| compound | system | method | remark | out-of-plane polar cation-anion offset in cation plane 13 [Å] | out-of-plane polar cation-anion offset in cation plane 14 [Å] | out-of-plane polar cation-anion offset in cation plane 15 [Å] | out-of-plane polar cation-anion offset in cation plane 16 [Å] | out-of-plane polar cation-anion offset in cation plane 17 [Å] |
|---|---|---|---|---|---|---|---|---|
| short-circuited SrRuO3/PbTiO3/SrRuO3 (001) capacitor with a tetragonal P4mm film and RuO2-terminated electrodes | 17-cation-layer film, PbO termination, biaxial epitaxial strain of -3%, SrRuO3 (cubic perovskite) strained to the film lattice, abrupt monodomain model, polarization pointing from the first layer to the last | r²SCAN+rVV10 | not checked against measurements | 0.59 | 0.45 | 0.58 | 0.44 | 0.49 |
| a shorted capacitor of tetragonal (P4mm) PbTiO3 (001) between Pt(001) electrodes | 17 cation planes thick, ending in PbO, fcc Pt strained to fit the film, abrupt single-domain model, with La in place of all the outermost cations at its top interface, polarized toward the top interface, planes counted from the interface that the polarization points away from | r²SCAN+rVV10 | not checked against measurements | 0.26 | 0.21 | 0.26 | 0.16 | 0.46 |